Simulation summary

Task: estimate the r2SCAN result for monoclinic Sr-In-Al compound Sr₃In₃Al (space group C2/m, #12).
Answer: worst-axis ρ0λ 68.9 ×10⁻¹⁶ Ω m²

Task: estimate the r2SCAN+rVV10 result for Al2TeSe4 (space group I4/m).
Answer: band gap pressure coefficient -9.8 meV/GPa, calculated hydrostatic deformation potential of the gap (dE_g/dlnV) 0.25 eV, calculated dE_g^dir/d ln V 0.58 eV and bulk modulus −V(∂P/∂V) 25.0 GPa

Q: What does r2SCAN+rVV10 give for VP2O4Cl7 (space group P-1)?
A: The V 3d orbital occupancy per atom is 3.0, the vanadium 3d band centre (filled states only, valence band top at zero) is -3.02 eV, the P 3p orbital occupancy per atom is 1.3, the phosphorus 3p band centre (filled states only, valence band top at zero) is -5.45 eV, the O 2p orbital occupancy per atom is 4.8 and the oxygen 2p band centre (filled states only, valence band top at zero) is -2.99 eV.

Task: estimate the r2SCAN shifted to the HSE06 gap result for CaAgF5 (space group P-1).
Answer: index of refraction at 45° to the a-axis for a wavelength of 589 nm 1.51, n at 589 nm along the indicatrix axis 41° from the crystallographic c axis 1.80 and principal refractive index at 589 nm (41° from b) 1.95

Q: What does r2SCAN+rVV10 give for tetragonal Fr₄PtO₄ (francium platinum oxide) (space group I4/m, #87)?
A: The average QTAIM charge of Fr is 0.83 e, the average QTAIM charge of Pt is 1.15 e and the average QTAIM charge of O is -1.12 e.

Q: What does r2SCAN give for trigonal Ba₃Bi₂MgO₉ (barium bismuth magnesium oxide) (space group P3̄m1, #164)?
A: The average QTAIM charge of Ba is 1.60 e, the average QTAIM charge of Bi is 2.57 e, the average QTAIM charge of Mg is 1.77 e and the average QTAIM charge of O is -1.30 e.

Task: estimate the HSE06 result for triclinic C₁₄H₁₄O₂Se (space group P1̄, #2).
Answer: calculated direct band gap 3.60 eV and calculated band gap with SOC 3.55 eV

Q: What does r2SCAN give for tetragonal Fe-Cu-Ga compound Fe₂CuGa (space group I4/mmm, #139)?
A: The average QTAIM charge of Fe is 0.16 e, the average QTAIM charge of Cu is -0.34 e and the average QTAIM charge of Ga is 0.02 e.

Task: estimate the r2SCAN+U result for triclinic MnCr₂V₃(PO₄)₆ (space group P1, #1).
Answer: average Bader volume per Mn atom 9.8 Å3, average Bader volume per Cr atom 8.8 Å3, average Bader volume per V atom 7.5 Å3, average Bader volume per P atom 2.8 Å3 and average Bader volume per O atom 14.7 Å3

Task: estimate the r2SCAN result for cubic LaIrSi (lanthanum iridium silicide) (space group P2₁3, #198).
Answer: ωp 2.52 eV, RMS Fermi velocity 4.23 ×10⁵ m/s and resistivity–mean free path product (ρλ) 33.8 ×10⁻¹⁶ Ω m²

Q: What does r2SCAN give for Y2Ir3CuGe4 (space group P-4m2)?
A: The DOS at EF with SOC is 0.44 per eV per atom.

Task: estimate the r2SCAN+rVV10 result for monoclinic C₈H₈ClNO₂ (space group P2₁, #4).
Answer: energy spacing of the two uppermost valence bands 0.00 eV